Calculated properties

MgZrO3 [Amm2] was studied in GW (G0W0@PBE), where its theoretical lowest direct band-gap energy E_dir equals 3.677 eV.

cubic PbSe [F-43m] was studied in r2SCAN+rVV10, where its theoretical bandgap energy equals 0.72 eV. When PbSe (cubic, Fm-3m) is measured, the band gap is 0.28 eV.

CsCl-type RhAl was studied in PBEsol, where its Poisson's ratio from the Hill-averaged bulk and shear moduli equals 0.297, its polycrystalline P-wave velocity equals 6.493 km s⁻¹, its transverse elastic wave velocity in the polycrystal equals 3.492 km s⁻¹ and its Debye temperature Θ_D from the average sound velocity equals 491.9 K.

HfZr2TiO8 [I-4] was studied in PBE (remark: doubtful: it includes the strain energy of another functional's geometry), where its heat of formation equals -3.34 eV per atom.